PBE+D3(BJ) predicts that CdI2-type platinum diselenide (+1% axial strain in the [0001] direction) has a lowest ω_opt(Γ) (< 0 if imaginary) of 160.8 cm^-1.

DFT-PBE predicts that FePtP (P-62m, #189) has a calculated band gap E_g of 0.00 eV.

DFT (LDA) predicts that ordered Cd0.5Zn0.5SnO2 (Imm2, #44) has a calculated min. direct gap of 0.985 eV.

DFT (LDA) gives FeSi-type ruthenium monosilicide (P2_13, #198) ((001)-plane biaxial strain: -0.75%) a strain energy E_s of 1.524 meV per atom and an average of the two in-plane principal stresses (tension taken as positive) of -2.578 GPa.

DFT-PBEsol gives MgSn3O4 (Amm2, #38) (remark: doubtful: the cells may differ in a second way, such as a distortion that only some of them made, so their differences needn't come from the stated change) a volume of 15.9 Å^3/atom.

DFT-PBEsol predicts that FeCSe3 (R-3c) has a volume of 16.0 Å^3/atom.

PW91 predicts that KCu3MnS4 (P-43m) (remark: doubtful: it includes the strain energy of another functional's geometry) has a formation energy per atom of -0.46 eV per atom.

DFT-PBEsol predicts that O2-lithium cobalt oxide (P6_3mc, #186) ((0001)-plane biaxial strain: -0.75%) has a strain energy E_s of 1.392 meV per atom and an average of the two in-plane principal stresses (tension taken as positive) of -3.307 GPa.

DFT-PBE gives Pb2ZrTiO6 (R3m) a mean NN distance of 2.067 Å, a lattice parameter c of 14.39 Å and a minimum distance from Pb to any other atom of 2.472 Å.

PET-OMat-S+D3(BJ) (machine-learned potential) gives In6WO12 (R-3, #148) ((0001)-plane biaxial strain: +3%) a strain energy E_s of 15.60 meV per atom and an average of the two in-plane principal stresses (tension taken as positive) of 6.235 GPa.

DFT-PBE predicts that CaPt2Al9 (P6/mmm, #191) ((0001)-plane biaxial strain: +1%) has a strain energy E_s of 2.303 meV per atom and an average of the two in-plane principal stresses (tension taken as positive) of 1.959 GPa.

rev-vdW-DF2 gives ordered Sn0.5Ge0.5Se0.75Te0.25 (Pm, #6) ((001)-plane biaxial strain: +1.5%) a volume of 27.6 Å^3/atom.